Computed values

## surface reaction CuCl* + Si* = Cu* + SiCl* on the (111) facet of Cu
optB88-vdW//rev-vdW-DF2 results
remark: this method puts whole depositions too far uphill
reaction energy with each species adsorbed separately: -0.18 eV